DFT results

| crystal | space group | case | theory | calculated band gap [eV] |
|---|---|---|---|---|
| TiVGe | #129 | shear strain of +3.6% between the [001] and [110] directions | PBEsol+DMFT | 0.00 |
| Pt4Ge4Te3S | R3 | - | GW (G0W0 from r2SCAN) | 0.59 |